La3Rh2In2Ga [Amm2, No. 38]
functional: PBEsol
longitudinal wave velocity of the polycrystalline aggregate: 3.580 km s⁻¹
polycrystalline transverse sound velocity: 1.735 km s⁻¹
Debye characteristic temperature from elastic data: 201.2 K

Ba5Ge2Bi [I4/mcm, No. 140]
functional: r2SCAN
electronic DOS in a window of about ±0.4 eV centered on the Fermi energy: 0.430 states/eV per atom